Calculated properties

Task: estimate the binary-encounter-Bethe (BEB) theory on G0W0 levels//ωB97X-D3(BJ) result for gaseous CF2=C=CF2 (name: tetrafluoroallene) (remark: not checked against measurements).
Answer: σ_ion (total, electron impact, 12 eV) 0.119 Å², σ_ion (total, electron impact, 15 eV) 0.577 Å², σ_ion (total, electron impact, 20 eV) 1.69 Å², σ_ion (total, electron impact, 30 eV) 4.48 Å², σ_ion (total, electron impact, 50 eV) 7.62 Å² and σ_ion (total, electron impact, 70 eV) 8.92 Å²

Task: estimate the r2SCAN result for an In atom (bonded to 6 O; 3.10 Å from the defect) at interstitial H (charge -1; as a hydroxyl; nearest metals Ga at 2.3 Å, Ga at 2.5 Å, Ga at 2.5 Å, Ga at 2.6 Å and Ga at 2.7 Å) in amorphous phase of In-Ga-Zn-O with 1:4:1 cation stoichiometry (remark: not checked against measurements; a learned potential made the glass; it may ionize in a larger cell; metals trap two of the electrons, and in HSE06 such forms are almost never as stable as charge +1; without the cell's charged background, about 0.2 eV higher per unit of positive charge; with the core hole its sign may differ).
Answer: In 1s BE shift (initial state only) vs. mean In BE of the defect-free film 0.45 eV and In 1s binding energy shift in the initial-state approximation, relative to the same atom without the defect 0.02 eV

Q: What does HSE06 give for O on Se's site beside O on Se's site in the same plane in free-standing monolayer 2H-MoSe2 (remark: such sites, shapes and spins missed their lab check)?
A: The spin magnetic moment per supercell, charge state +1 is 1 μB and the spin magnetic moment per supercell, charge state 0 is 0.0 μB.

Q: What does r²SCAN+rVV10 give for the PtSe2/In2Te3 heterobilayer with polar α-In2Se3-type In2Te3 (cells: 2×2 on √3×√3, twist: 30°, polar layer: strained to match, dipole away from PtSe2, sixfold side at the interface) (remark: not checked against measurements)?
A: The conduction band edge difference (PtSe2 minus polar layer) is 0.521 eV and the conduction band minimum of PtSe2 relative to the vacuum level below the polar layer is -3.289 eV.